First-principles data

[HSE06 on r2SCAN geometries] amorphous InGaZnO4 generated with a cooling rate of 270 K/ps, O atom (bonded to 2 In and 1 Zn; to 3 In and 1 Zn without the defect; 2.74 Å from the defect) at an O vacancy (charge 0; the missing O was bonded to 2 In, 1 Ga and 1 Zn; nearest metals Ga at 1.5 Å, Zn at 2.2 Å, In at 2.3 Å, In at 2.8 Å and Ga at 3.3 Å) (remark: such values missed their lab check; a learned potential made the glass): ¹⁷O QCC (C_Q) = -3.23 MHz